Calculated properties

ωB97M-V/SMD//B3LYP-D4 predicts that the first transition state in the aqueous oxidation of the Si-Sn bond of SiH3-SnH3 (a cluster model of SiGeSn) by H2O2 (3 further explicit waters, etchant at 1 mol/L, multistep oxidation; at this point: Si-O forms, Si-Sn breaks and H transfer) has a Si-Sn Wiberg bond order (bond to the leaving group) of 0.40, an IAO partial charge of the central Si of 0.84 e, an IAO charge on the leaving Sn of -0.01 e and a Si-O Wiberg bond order (forming bond) of 0.50.

RPBE gives Cl substituting for W at the coincidence interface of tetragonal WSi2(110) with N-terminated TiN(111) (1 solute per 0.71 nm², 4:9 surface unit cell match, twist angle 0.2°, TiN strain 1.2% and 0.4%) (remark: the same calculation in r2SCAN missed its lab check; an idealized interface, with no sites tried inside the TiN) a solute-induced change in the work of separation per solute atom in the Rice-Wang model, solute on the WSi2 side after fracture (negative = embrittling) of -5.98 eV.

LC-ωPBE-D3(BJ)/SMD//B3LYP-D4 predicts that aqueous acid attack by H3O⁺ on cluster-modeled HfO2 (Hf(OH)3-OHf(OH)3) with hydrolytic Hf-O bond rupture (1 further explicit water, etchant at 1 mol/L, hydrolysis) (remark: this method missed its lab check; includes the metal's uptake of water; the metal may hold too few waters; with so few waters the separated reactants lie too high, so the etchant seems too reactive; forms with a further bridge, which can be much lower, were left out) has a ΔG of the reactant complex vs. separated reactants (25 °C) of -82.1 kJ mol⁻¹, a relative Gibbs free energy of the Hf–O cleavage TS at 25 °C (separated reactants = 0) of -25.0 kJ mol⁻¹ and a G(product complex) − G(separated reactants) at 25 °C of -30.0 kJ mol⁻¹.

LAK on r²SCAN geometries predicts that an O atom (bonded to 2 In and 1 Ga at 1.82 to 2.09 Å) in a-InGaZnO4 (low density, 5.24 g/cc) (defect-free, melt-quenched sample 8) (remark: such values missed their lab check; a learned potential made the glass) has a nuclear quadrupole coupling constant C_Q of ¹⁷O of 5.28 MHz.